Simulation summary

According to PBEsol, the (111) surface of MoZn3 in Pm-3m (11.0 Å film) has a density of states N(E) averaged over approximately EF ± 0.2 eV of 0.551 states/eV per atom.